Computed values

When triclinic As12Be8P4Si7W (P1, no. 1) is calculated with r²SCAN, the mass density is 4.12 g/cc, the ΔE vs. competing phases is 87 meV/atom and the cohesive energy per atom is 3.96 eV atom⁻¹.
We ran HSE06 with spin-orbit coupling where it matters on trigonal Bi2S5Sr2 (P-3m1, no. 164) (carriers: electrons) and found that its conduction-band effective mass is 0.61 m_0.
When La6WO12 (R-3) is calculated with r²SCAN, the effective static dielectric constant seen by a point charge is 25.8.
When Ba7SrTi8O24 (I4mm) is calculated with a search for surface states (r2SCAN) (remark: may differ on a face or cut of like energy), the calculated energy depth to which empty surface states extend into the bandgap is 0.17 eV, the calculated in-gap extent of occupied surface states above the bulk VBM is 0.13 eV and the calculated energy range of the band gap covered by surface states is 0.30 eV.
We ran r²SCAN on rhombohedral Ag3Pd4 (R-3m, no. 166) and found that its compression modulus is 148 GPa.
We ran PET-MAD corrected by r2SCAN on tetragonal B2Ru5Ta3 (P4/mbm, no. 127) (temperature: 1600) and found that its thermal expansion anisotropy (α_max − α_min along the cell axes) from 300 K to 1600 K in MD with a DFT-corrected potential is 13.6 ×10⁻⁶ K⁻¹.
We ran HSE06 on ZrGe4O10 (P-1) and found that its calculated direct band gap is 3.99 eV, its bandgap calculated with spin–orbit coupling (SOC) is 3.99 eV, its mass density is 6.03 g/cc and its ΔE vs. competing phases is 79 meV/atom.
We ran r²SCAN on hexagonal AlU2 (P6/mmm, no. 191) and found that its cell volume per atom is 18 Å3/atom.
We ran r2SCAN+rVV10 on a rhombohedral As3Sb4(0001) slab (R-3m, no. 166) and found that its work function Φ is 4.8 eV.
We ran r²SCAN on tetragonal IrNiO6Sr2 (I4/m, no. 87) and found that its maximum magnetic moment on an individual atom is 1.70 μ_B, its magnetization is 0.00 T and its magnetic energy difference ΔE = E_other − EFM (lowest-energy other order) is -9 meV per magnetic atom.
We ran r²SCAN on Ca2HfO4 (Pbam) and found that its calculated bandgap is 4.4 eV.
We ran r2SCAN+U on tetragonal CrFeMgO4 (P4122, no. 91) and found that its maximum magnetic moment on an individual atom is 3.79 μ_B, its magnetization is 0.32 T and its magnetic energy difference ΔE = E_other − EFM (lowest-energy other order) is -122 meV per magnetic atom.
We ran r²SCAN on a Be interstitial in hexagonal GeN2Sc3 (P63/mmc, no. 194) and found that its binding energy of an extra beryllium atom to the host lattice is -0.87 eV, its change in cell volume induced by one extra beryllium atom is 5.2 Å3 and its change in total magnetic moment of the cell on adding one Be atom is 0.00 μ_B.
When a hexagonal Cu3Pt2Sm(11-20) slab (P6/mmm, no. 191) is calculated with r²SCAN, the work function Φ is 4.1 eV.
When the (100) surface of Er2MgSe4 (Fd-3m) is calculated with HSE06, as a correction to r2SCAN+rVV10 (remark: 4f levels left out), the ionization potential from the HSE06 hybrid functional is 5.94 eV and the EA (HSE06) is 3.76 eV.
We ran r²SCAN on orthorhombic Ag2MgSr (Pmma, no. 51) and found that its calculated bandgap is 0.0 eV.
When AgCuIn2Te4 (I-42m) is calculated with r2SCAN+rVV10, the mass density is 6.00 g/cc, the ΔE vs. competing phases is 4 meV/atom and the cohesive energy per atom is 3.15 eV atom⁻¹.
When an orthorhombic As4SeTh5(011) slab (Immm, no. 71) is calculated with r2SCAN+rVV10, the work function Φ is 3.3 eV.
When monoclinic Be35MoSe36 (Cm, no. 8) is calculated with r²SCAN, the shear modulus μ is 38 GPa and the Young's modulus is 94 GPa.
When triclinic S32Zr23 (P1, no. 1) is calculated with r²SCAN, the enthalpy of formation is -1.8 eV atom⁻¹.
We ran r²SCAN on monoclinic Ca7FeO88Ta32 (C2, no. 5) and found that its enthalpy of formation is -3.2 eV atom⁻¹.
When monoclinic RbC4O3N2H4Cl (P21/c, no. 14) is calculated with r²SCAN, the magnetization M is 0.0 μ_B/atom.
When Hf6NiBi2 (P-62m) is calculated with r²SCAN, the lowest E_f (antisite pair) is 2.42 eV.
We ran r²SCAN on an orthorhombic thallium(I) selenate(101) slab (Pnma, no. 62) and found that its VBM depth below vacuum is 6.3 eV.